Al4 As5 Ga1 (I-4); PBEsol; volume 22.9 Å³ per atom
HfIrNiSi2 (Cccm); SevenNet-l3i5 (machine-learned potential); shear modulus (Hill average) 52.83 GPa; Young's modulus (Hill average) 145.5 GPa; Poisson's ratio (Hill average) 0.378; longitudinal speed of sound in a polycrystal 4.948 km/s; transverse speed of sound in a polycrystal 2.195 km/s; elastic Debye temperature 301.0 K
C4H2N4S4 (C2/c), pressure: 4.5 GPa; HSE06+D3 (remark: doubtful: two programs disagree under rVV10); mean electron effective mass 2.35 electron masses
AgZrP2 (P4/nmm); PBEsol; formation energy -0.69 eV per atom
NbCo6Ti5 (Cmmm); PBEsol+DMFT; largest lasting moment of a d shell in the paramagnet 0.585 μB; largest instantaneous moment of a d shell 1.770 μB; mass enhancement of the quasiparticles 1.782
Ni3 P4 Pd1 Ti2 Zr1 (Pm), +1.5% (001) biaxial strain; r2SCAN; volume 14.4 Å³ per atom
Mn3 Nb1 Zn8 (P3m1); PET-OMat-S (machine-learned potential); lowest optical phonon at the zone centre (negative if imaginary) 20.01 cm⁻¹
C6H4ClNO2 (P-1); HSE06+D3; theoretical smallest direct gap 4.657 eV